DFT results

compound, symmetry, system, functional, DOS within ~0.2 eV of E_F [states/eV per atom]
WRu2Zn(110), "Fm-3m, No. 225", d_slab = 8.6 Å, GGA-PBEsol, 0.616